Computed values

Formula  Symmetry  System  Method  Remark  Result
balanced reaction 5 TiF4 + 32 SiHCl3 → Ti5Si3 + 9 SiCl4 + 20 SiCl3F + 16 H2 (solid Ti5Si3, all other species gaseous)  -  -  ωB97M(2) with measured sublimation enthalpies and rev-vdW-DF2's formation energy of the solid  the same calculation in ωB97M-V missed its lab check  enthalpy of reaction at 298 K -6.37 eV
interstitial H in amorphous In-Sn oxide (In:Sn = 9:1)  -  153-atom sample no. 4, Fermi level at the conduction band minimum, against ½H2  DD-PBE0  a learned potential made the glass; not checked against measurements  formation energy of the energetically most favourable site, charge +1 -1.13 eV; ΔE_f(q = -1) at the lowest-energy site, with q = -1 limited to the hydride 1.04 eV
anatase titanium dioxide  -  nearest-neighbor Y_Ti–Al_Ti pair, charge -1, spin 1/2, about Cs symmetry, nucleus: Y with 6 O at 2.12 to 2.34 Å, part of the defect, 2.34 Å from the atom with the most spin  PBEsol on HSE06 geometries  this charge is never the stable one; the isotropic part lacks core polarization  A_iso(⁸⁹Y) 4.57 MHz; A_dip(⁸⁹Y) (A∥ = A_iso + 2A_dip) -0.42 MHz
BaZrO3 (perovskite, 8 f.u.) with 1 Sc-for-Zr and 1 Nb-for-Zr substitutions  -  lowest-energy configuration in the search, zero-stress geometry, symmetry C2/m  r2SCAN+rVV10  not checked against measurements; its symmetry isn't settled  effective number of neighbours coordinating zirconium 6; largest zirconium shift from the ideal position 0.00 Å; average Nb–ligand bond length 2.006 Å; length of the shortest bond to any niobium atom 1.983 Å; effective number of neighbours coordinating niobium 6; largest niobium shift from the ideal position 0.00 Å
trimolybdenum silicide  Pm-3n, cubic  Li diffusing by the vacancy mechanism, occupying the Mo lattice site, associated with a missing Mo atom  r2SCAN meta-GGA  not checked against measurements  vacancy–solute binding energy, positive for attraction 0.17 eV
Ge monovacancy in the vicinity of the Si0.5Ge0.5(001)/SiO2 interface with Si0.5Ge0.5 epitaxially strained to Si  -  9.0 Å into Si0.5Ge0.5 from interface 2, local environment 2 Ge + 2 Si  HSE06 hybrid DFT  one site in one model  total spin moment in charge state 0 0.00 Bohr magnetons; min. Si-Ge distance across vacancy (charge state 0) 2.82 Å
SnO2(110) (rutile, fluorinated, F coverage 9.3 nm⁻²)  -  reaction Sn* + 4 F* + 2 SiBr4(g) → Sn vacancy + SnF2Br2(g) + 2 SiFBr3(g) at a top Sn atom (originally bonded to 5 O and 1 F), in-plane supercell area: 1.29 nm2  ωB97M-V//r2SCAN+rVV10  r2SCAN+rVV10 missed its lab check on which materials etch; sensitive to the slab's thickness  overall reaction energy per atom removed 3.71 eV
amorphous Ga2O3  -  Ga atom (bonded to 5 O; 3.27 Å from the defect) at an O vacancy holding two H (charge 0; as two H on metals; the missing O was bonded to 3 Ga; nearest metals Ga at 1.9 Å, Ga at 2.2 Å, Ga at 2.6 Å, Ga at 2.7 Å and Ga at 2.9 Å)  r2SCAN meta-GGA  such values missed their lab check; a learned potential made the glass  ⁷¹Ga quadrupole coupling constant (C_Q) 11.7 MHz; electric-field-gradient (EFG) asymmetry η 0.51
otherwise clean (10-10)-oriented GaN surface  -  reaction Cl* + H* → HCl(g) (recombinative desorption) at two top atoms that face each other across a trough (Ga-Cl and N-H), 1.32 nm² simulation cell  HSE06-D3(BJ)//r2SCAN+rVV10  not checked against measurements  ΔE_rxn (separated products) 2.95 eV
a bilayer of BiTeCl (Te-Bi-Cl from the bottom) in AbC BcA stacking  -  sites lettered from the bottom, anions in capitals  r2SCAN+rVV10  not checked against measurements  valence band maximum with respect to the top-side vacuum level, at 0.24 of the Γ→K distance -7.103 eV; layer-resolved VBM weight (layer 1, numbered bottom to top) 5 %; layer-resolved VBM weight (layer 2, numbered bottom to top) 95 %; zone-center conduction-band minimum (CBM) measured from the upper-surface vacuum level -5.837 eV; CBM weight on layer 1 from the bottom 94 %; CBM weight on layer 2 from the bottom 6 %
Ti2AlN  P63/mmc  cleavage on the (0001) plane, MAX-phase structure, cut between atomic planes 2.24 Å apart, with Ti outermost on one side and Al on the other  r2SCAN+rVV10 on r2SCAN geometries  not checked against measurements; r2SCAN probably overstates the clean faces' magnetism  relaxed cleavage energy (sum over both faces, 1×1 cell) 5.07 J/m²; ideal work of separation W_sep to create two unrelaxed surfaces 5.08 J/m²; critical stress σ_c for rigid cleavage, estimated at the r²SCAN peak-stress opening 29.7 GPa
single O vacancy near where noncrystalline Al2O3 meets the (001) face of SnO  -  1.7 Å into the amorphous Al2O3 from interface 1, total charge 0, reaction: the O vacancy + H2 → 2 H on its cations  HSE06+D3(BJ)  one path at one site in one model; not checked against measurements  relative energy of the initial state (zero: separated neutral site and H2 gas molecule) -0.17 eV; saddle-point energy relative to the neutral site and H2 at infinite separation 0.72 eV; E_FS − E(site⁰) − E(H2, gas) -0.92 eV
Cl substituting for Si at the metastable form of the coincidence interface of Si-terminated NiSi2(111) with N-terminated TiN(111)  -  site of lowest segregation energy, one solute atom per 0.88 nm², near-coincidence match of 7:12 surface cells, in-plane rotation 10.9°, misfit accommodated by straining TiN -2.8% and -2.8%  r2SCAN meta-GGA  an idealized interface, with no sites tried inside the TiN; the clean interface may be only metastable  shortest Cl-Si distance from the solute 2.18 Å; shortest Cl-Ni distance from the solute 2.23 Å; shortest Cl-N distance from the solute 2.91 Å; atoms-in-molecules (AIM) charge of the Cl solute atom -0.74 e; Cl solute Voronoi volume 16.6 Å³
V_O+H complex in a-InYO with In:Y = 5:1  -  -  DD-PBE0  a learned potential made the glass; not checked against measurements  site-to-site variation (standard deviation) of the reaction energy per H, vacancy (q = 0) filled from H2 gas to give the filled vacancy (q = +1), Fermi level at CBM 0.39 eV; site-to-site variation (standard deviation) of the reaction energy per H, vacancy (q = +2) filled from H2 gas to give the filled vacancy (q = +1), Fermi level at CBM 0.25 eV
InN (P63mc) with O on 2.78% of the N sites (8.9×10²⁰ cm⁻³)  -  periodic array of neutral dopants, at the undoped r2SCAN lattice, no spin-orbit coupling  HSE06 on r2SCAN geometries  this method missed its lab check  computed Δ(E_C − E_V) on doping for the host-like band edges -0.129 eV
Si(100)-(2×1), with one Br on each dimer atom  -  etch step (*Si)2(*SiBr)SiBr + H2O(g) → (*Si)2(*SiBr)Si(OH) + HBr(g) (H2O replacing Br), 1.18 nm² cell  HSE06-D3(BJ)//r2SCAN+rVV10 with a CCSD(T) cluster correction  r2SCAN+rVV10 missed its lab check on barriers; a higher saddle may lie on the way; the saddle covers only a later part of the step; the saddle may be that of another motion  forward barrier from the adsorbed state 0.85 eV; barrier height relative to the separated reactants 0.62 eV; largest forward energy span between any two states of the reaction profile, including desorption 0.85 eV
monoclinic hafnium oxide  -  nearest-neighbor Ta_Hf–Lu_Hf pair, charge +1, spin 1/2, about C1 symmetry, nucleus: O with 3 Hf at 2.03 to 2.16 Å, 2.74 Å from the atom with the most spin  HSE06 hybrid DFT  -  l = 1 component of the spin population in the atom's PAW sphere 0.055 electrons
low quartz (silica)  -  nearest-neighbor Mg_Si–B_Si pair, most favourable atomic arrangement for each defect charge  DD-r2SCAN  not checked against measurements  (-/2-) charge transition level above the VBM 4.78 eV; pressure coefficient of the (-1/-2) transition level relative to the valence band maximum -76 meV/GPa; pressure derivative of the (-1/-2) level depth below the conduction-band minimum 204 meV/GPa
SiH2Cl2 adsorbed on amorphous Ta2O5 with 4.7 OH per nm²  -  coverage 0.79 per nm², intact  RPBE-D3//r2SCAN+rVV10  not checked against measurements; one small patch, and a learned potential made the glass; the surface is metastable, as it has a lower form; at best metastable, as a reacted form is lower in r2SCAN+rVV10  adsorbate binding energy E_b (more negative = stronger binding) -0.79 eV
gas-phase dissociative electron attachment e⁻ + VCp(OH) → V(OH) + Cp⁻  -  -  ωB97M-V//ωB97X-D3(BJ)  not checked against measurements  reaction threshold energy from thermochemistry at 0 K 2.80 eV
titanium diboride  P6/mmm, hexagonal  Cd diffusing by the vacancy mechanism, occupying the Ti lattice site, associated with a missing Ti atom  r2SCAN meta-GGA  this method missed its lab check; may not be converged with the cell's size  Q at fixed vacancy concentration 5.38 eV
the aqueous cleavage of the Zr-O bond of Zr(OH)F2-OZr(OH)3 (a cluster model of ZrO2) by HF2⁻  -  3 further explicit waters, etchant at 1 mol/L, a path on which the metal first binds the new group  r2SCAN-D4/SMD//B3LYP-D4  this method missed its lab check; the metal has fewer neighbors than in many solids, so may react far more easily than its film; the metal may hold too few waters; ωB97M-V's barriers on metals are below measured ones; forms with a further bridge, which can be much lower, were left out  activation free energy at 25 °C (largest rise from the reactants or any earlier minimum) 42.3 kJ mol⁻¹; log10 of the Eyring rate constant per bond (s⁻¹) at 25 °C and 1 M etchant 5.4
*CH3C(CH)CH3 → *CH3C(C)CH3 + *H on Mo5Si3(110) (Si-terminated)  -  -  harmonic transition-state theory on RPBE//rev-vdW-DF2  -  log10(k_1/s⁻¹), forward step, T = 200 °C 5.3; log10(k_1/s⁻¹), forward step, T = 300 °C 6.8; log10(k_1/s⁻¹), forward step, T = 400 °C 7.9; common logarithm of the rate constant of the back reaction in s⁻¹ per site, at 300 °C and unit coverages 3.9
perovskite SrTiO3 with 1 Ca for Sr in 8 formula units  -  stress-free, space group P1, pseudocubic axes a ≤ b ≤ c  DFT (PBEsol)  not checked against measurements; the perovskite cell's tilts and polarity may come from its cation order  average cation–anion–cation bond angle between linked octahedra 167.9 deg